Calculated properties

| Crystal | Space group | Method | Result |
|---|---|---|---|
| Cd$_{4}$MnTe$_{5}$ | I-4 | r2SCAN+rVV10 | average net Bader charge per Cd atom 0.61 e; average net Bader charge per Mn atom 0.98 e; average net Bader charge per Te atom -0.68 e |
| Ni2CoSbO6 | P1 | r2SCAN+U | average net Bader charge per Ni atom 1.33 e; average net Bader charge per Co atom 1.77 e; average net Bader charge per Sb atom 3.02 e; average net Bader charge per O atom -1.24 e |
| Fe$_{2}$Pd$_{6}$Sb | Fmmm | DFT (r2SCAN) | average net Bader charge per Fe atom 0.81 e; average net Bader charge per Pd atom -0.37 e; average net Bader charge per Sb atom 0.58 e |
| CuCo5O8 | R-3m | r2SCAN+U | average net Bader charge per Cu atom 1.42 e; average net Bader charge per Co atom 1.46 e; average net Bader charge per O atom -1.09 e |
| SbTeCl | P6$_{3}$mc | r2SCAN+rVV10 | average net Bader charge per Sb atom 0.93 e; average net Bader charge per Te atom -0.29 e; average net Bader charge per Cl atom -0.64 e |
| Sr$_{2}$Ga$_{2}$Al$_{3}$ | C2/m | DFT (r2SCAN) | average net Bader charge per Sr atom 1.34 e; average net Bader charge per Ga atom -1.44 e; average net Bader charge per Al atom 0.07 e |
| TaCrB$_{2}$ | Amm2 | DFT (r2SCAN) | average net Bader charge per Ta atom 1.32 e; average net Bader charge per Cr atom 0.69 e; average net Bader charge per B atom -1.00 e |
| TaCuSi | Pnma | DFT (r2SCAN) | average net Bader charge per Ta atom 1.10 e; average net Bader charge per Cu atom -0.44 e; average net Bader charge per Si atom -0.66 e |
| MnPd$_{4}$Cu$_{2}$Te | R-3m | DFT (r2SCAN) | average net Bader charge per Mn atom 0.94 e; average net Bader charge per Pd atom -0.37 e; average net Bader charge per Cu atom 0.19 e; average net Bader charge per Te atom 0.19 e |
| NaPbVO$_{5}$ | C2/c | DFT (r2SCAN) | average net Bader charge per Na atom 0.91 e; average net Bader charge per Pb atom 2.23 e; average net Bader charge per V atom 2.27 e; average net Bader charge per O atom -1.08 e |
| Ca$_{2}$ZnSbP | P2$_{1}$/m | r2SCAN+rVV10 | average net Bader charge per Ca atom 1.45 e; average net Bader charge per Zn atom 0.16 e; average net Bader charge per Sb atom -1.34 e; average net Bader charge per P atom -1.71 e |
| LiLa$_{2}$Ir$_{4}$Ge$_{3}$ | P-4m2 | DFT (r2SCAN) | average net Bader charge per Li atom 0.84 e; average net Bader charge per La atom 1.62 e; average net Bader charge per Ir atom -1.16 e; average net Bader charge per Ge atom 0.18 e |
| Rb$_{2}$SrPa$_{2}$O$_{7}$ | I4/mmm | DFT (r2SCAN) | average net Bader charge per Rb atom 0.85 e; average net Bader charge per Sr atom 1.67 e; average net Bader charge per Pa atom 2.92 e; average net Bader charge per O atom -1.31 e |
| LaPtAl | P-62m | DFT (r2SCAN) | average net Bader charge per La atom 1.46 e; average net Bader charge per Pt atom -2.48 e; average net Bader charge per Al atom 1.02 e |
| C$_{6}$H$_{5}$N$_{3}$OS | P2$_{1}$ | r2SCAN+rVV10 | average net Bader charge per C atom 0.61 e; average net Bader charge per H atom 0.12 e; average net Bader charge per O atom -1.20 e; average net Bader charge per N atom -1.31 e; average net Bader charge per S atom 0.87 e |
| La$_{6}$Cu$_{6}$O$_{17}$ | P312 | DFT (r2SCAN) | average net Bader charge per La atom 2.14 e; average net Bader charge per Cu atom 1.19 e; average net Bader charge per O atom -1.18 e |
| Ca$_{2}$Y$_{2}$Zn$_{3}$ | R-3m | DFT (r2SCAN) | average net Bader charge per Ca atom 1.22 e; average net Bader charge per Y atom 1.38 e; average net Bader charge per Zn atom -1.73 e |
| Ca6TeSe5 | C2/m | r2SCAN+rVV10 | average net Bader charge per Ca atom 1.49 e; average net Bader charge per Te atom -1.44 e; average net Bader charge per Se atom -1.51 e |
| BaCuS$_{3}$ | P2$_{1}$ | r2SCAN+rVV10 | average net Bader charge per Ba atom 1.50 e; average net Bader charge per Cu atom 0.56 e; average net Bader charge per S atom -0.69 e |
| ScHf$_{3}$Zr$_{3}$N$_{8}$ | R-3m | DFT (r2SCAN) | average net Bader charge per Sc atom 1.83 e; average net Bader charge per Hf atom 2.23 e; average net Bader charge per Zr atom 2.13 e; average net Bader charge per N atom -1.86 e |
| Er5Ni2In4 | Pbam | DFT (r2SCAN) | average net Bader charge per Er atom 1.38 e; average net Bader charge per Ni atom -1.35 e; average net Bader charge per In atom -1.04 e |
| Ti$_{3}$Nb$_{2}$Rh$_{2}$ | I4/mmm | DFT (r2SCAN) | average net Bader charge per Ti atom 1.23 e; average net Bader charge per Nb atom -0.32 e; average net Bader charge per Rh atom -1.52 e |
| Y$_{2}$Ni$_{5}$Pt$_{5}$ | Pmmm | DFT (r2SCAN) | average net Bader charge per Y atom 1.87 e; average net Bader charge per Ni atom 0.05 e; average net Bader charge per Pt atom -0.80 e |
| NaPuVBr6 | P-31c | r2SCAN+U | average net Bader charge per Na atom 0.89 e; average net Bader charge per Pu atom 1.96 e; average net Bader charge per V atom 1.37 e; average net Bader charge per Br atom -0.70 e |
| Li$_{4}$RaP$_{2}$ | R-3m | DFT (r2SCAN) | average net Bader charge per Li atom 0.86 e; average net Bader charge per Ra atom 1.32 e; average net Bader charge per P atom -2.38 e |
| Zr$_{5}$Sb | C2/m | DFT (r2SCAN) | average net Bader charge per Zr atom 0.31 e; average net Bader charge per Sb atom -1.55 e |
| Y$_{2}$Zn$_{6}$Sn$_{3}$ | P-62m | DFT (r2SCAN) | average net Bader charge per Y atom 1.60 e; average net Bader charge per Zn atom -0.05 e; average net Bader charge per Sn atom -0.97 e |
| La2Ru | C2/m | r2SCAN+rVV10 | average net Bader charge per La atom 0.77 e; average net Bader charge per Ru atom -1.53 e |
| BaLaBr$_{5}$ | C2/c | r2SCAN+rVV10 | average net Bader charge per Ba atom 1.60 e; average net Bader charge per La atom 2.02 e; average net Bader charge per Br atom -0.73 e |
| La$_{4}$IrGe$_{2}$ | C2/m | DFT (r2SCAN) | average net Bader charge per La atom 1.26 e; average net Bader charge per Ir atom -2.05 e; average net Bader charge per Ge atom -1.49 e |
| BaAl$_{2}$Sn$_{2}$ | P4/nmm | DFT (r2SCAN) | average net Bader charge per Ba atom 1.27 e; average net Bader charge per Al atom 0.66 e; average net Bader charge per Sn atom -1.29 e |
| Yb$_{2}$ZnOsO$_{6}$ | C2/m | DFT (r2SCAN) | average net Bader charge per Yb atom 1.96 e; average net Bader charge per Zn atom 1.39 e; average net Bader charge per Os atom 2.23 e; average net Bader charge per O atom -1.26 e |